1. NaC₂O₂ [P2₁/c]: DFT (r2SCAN) upper limit of the phonon spectrum 1827 1/cm, DOS-weighted average phonon frequency ωav 587 1/cm, Debye temperature from the first moment of the phonon density of states 1127 K, largest gap in the vibrational density of states (VDOS) 398 1/cm, ZPE 109.2 meV/atom, constant-volume specific heat (Cv, 298 K) 0.972 J g⁻¹ K⁻¹